Computed values

Q: What does r2SCAN+rVV10 give for interstitial S inside the layer in free-standing monolayer WSSe (Janus 2H) (remark: the same atoms are lower as another defect; such values missed their lab check)?
A: The ε(+2/+1) − E_v is -0.59 eV, the E_c − ε(+2/+1) is 2.45 eV, the position of the +2/+1 defect transition level relative to E_vac is -6.26 eV, the ε(+1/0) − E_v is 0.26 eV, the E_c − ε(+1/0) is 1.59 eV and the position of the +1/0 defect transition level relative to E_vac is -5.41 eV.

Task: estimate the HSE06 result for B incorporated on the Hf sublattice (B_Hf) in monoclinic hafnia (spin-polarized, total moment 1 μB at charge state 0 and 0 μB at charge state -1) (remark: it has rearranged away from the named sites).
Answer: ε(0/-1) − E_v 0.87 eV and E_c − ε(0/-1) 4.85 eV